HSE06 on r2SCAN geometries gives a Zn atom (bonded to 4 O; 3.58 Å from the defect) at an O vacancy holding one H (charge +1; as H on metal; the missing O was bonded to 2 In and 1 Ga; nearest metals Ga at 2.0 Å, In at 2.1 Å, In at 2.7 Å, Ga at 3.0 Å and Zn at 3.3 Å) in amorphous InGaZnO4 of low density (5.53 g/cm³) (remark: such values missed their lab check; a learned potential made the glass) a quadrupole coupling C_Q of ⁶⁷Zn of -27.3 MHz.
r²SCAN predicts that a Zn atom (bonded to 4 O; 2.46 Å from the defect) at interstitial H (charge +1; as a hydroxyl; nearest metals Zn at 2.4 Å, Zn at 2.5 Å, Zn at 2.7 Å, Ga at 2.9 Å and In at 2.9 Å) in a-In–Ga–Zn–O with cation ratio In:Ga:Zn = 1:3:6 (remark: such values missed their lab check; a learned potential made the glass) has a quadrupole coupling C_Q of ⁶⁷Zn of 13.7 MHz and a field-gradient asymmetry η of 0.75.
r²SCAN predicts that a Zn atom (bonded to 4 O; 3.62 Å from the defect) at an O vacancy holding one H (charge +1; as H on metal; the missing O was bonded to 2 Ga and 1 Zn; nearest metals Ga at 1.8 Å, Ga at 2.1 Å, Ga at 3.2 Å, Zn at 3.4 Å and Zn at 3.4 Å) in a-In–Ga–Zn–O with cation ratio In:Ga:Zn = 1:1:2 (remark: such values missed their lab check; a learned potential made the glass; includes a lasting rearrangement of the glass) has a quadrupole coupling C_Q of ⁶⁷Zn of -15.2 MHz and a field-gradient asymmetry η of 0.33.
LAK on r2SCAN geometries gives a Zn atom (bonded to 4 O at 1.96 to 2.02 Å) in a-In–Ga–Zn–O with cation ratio In:Ga:Zn = 1:3:2 (defect-free quenched configuration #2) (remark: such values missed their lab check; a learned potential made the glass) a quadrupole coupling C_Q of ⁶⁷Zn of 13.4 MHz.
HSE06 on r2SCAN geometries predicts that a Zn atom (bonded to 4 O; 2.98 Å from the defect) at interstitial H (charge -1; as H on metal; nearest metals In at 1.8 Å, Zn at 2.3 Å, In at 2.8 Å, Zn at 3.0 Å and Zn at 3.1 Å) in a-In–Ga–Zn–O with cation ratio In:Ga:Zn = 4:2:3 (remark: such values missed their lab check; a learned potential made the glass; usually not the lowest form at this charge) has a quadrupole coupling C_Q of ⁶⁷Zn of -14.1 MHz.
LAK on r2SCAN geometries gives a Zn atom (bonded to 4 O; 2.96 Å from the defect) at interstitial H (charge -1; as H on metal; nearest metals Zn at 1.8 Å, Zn at 1.9 Å, In at 2.1 Å, Zn at 2.9 Å and Zn at 3.0 Å) in amorphous In-Zn-O with In:Zn = 1:3 (remark: such values missed their lab check; a learned potential made the glass; usually not the lowest form at this charge) a quadrupole coupling C_Q of ⁶⁷Zn of -27.1 MHz.
LAK on r2SCAN geometries predicts that a Zn atom (bonded to 4 O; 3.87 Å from the defect) at an O vacancy (charge +2; the missing O was bonded to 1 In, 1 Ga and 2 Zn; nearest metals Ga at 2.0 Å, Zn at 2.1 Å, Zn at 2.6 Å, In at 2.7 Å and Zn at 3.2 Å) in a-In–Ga–Zn–O with cation ratio In:Ga:Zn = 1:1:4 (remark: such values missed their lab check; a learned potential made the glass; includes a lasting rearrangement of the glass) has a quadrupole coupling C_Q of ⁶⁷Zn of -15.6 MHz.
r2SCAN with semicore states gives a Zn atom (bonded to 4 O at 1.98 to 2.00 Å) in amorphous In-Zn-O with In:Zn = 1:1 (defect-free quenched configuration #4) (remark: such values missed their lab check; a learned potential made the glass) a quadrupole coupling C_Q of ⁶⁷Zn of -11.0 MHz.